Mg2Ni3In in #194, neutral In-site vacancy (VIn), 36-atom cell, from the pure elements; HSE06 (remark: doubtful: it includes the strain energy of another functional's geometry); formation energy E_f 2.00 eV
ZnGeH6 in #148, Cu at the Zn position (CuZn), 1 in 4; MS-B86bl; average DOS within approximately ±0.4 eV of the Fermi level 0.104 states/eV per atom
BaPbHgO2Br2 in #8; r²SCAN+rVV10; calculated minimum direct band gap 3.173 eV
TiVRhGa in #216; r²SCAN+rVV10; maximum spin magnetic moment on a single atom 2.412 Bohr magnetons
Ca3Ni7Zn2 in C2/m, Cu substituting for Zn, 1 in 6; HSE06; average DOS within approximately ±0.4 eV of the Fermi level 0.419 states/eV per atom
RbCoCl3 in #194, Bi at the Co position (BiCo), 1 in 6; PBEsol; cell parameter a 7.019 Å; unit-cell parameter c 5.931 Å; doped-site bond distance d_avg, averaged over the 6 nearest neighbours 2.675 Å; per-atom volume change ΔV/V0 6.113 %
InAlN2 in #25; HSE06; calculated largest spacing between adjacent energy levels near the Fermi level 1.787 eV; calculated highest occupied to lowest unoccupied eigenvalue gap 1.787 eV; vs expt.: Al0.5In0.5N (alloy, wurtzite, P63mc): optical gap = 2.56 eV (film, sputtered on sapphire, degenerate n-type 10^20-10^21 cm-3, Burstein-Moss shifted)
GeTe2 (001) surface in #15, 20.1 Å film; PBEsol; work function 5.06 eV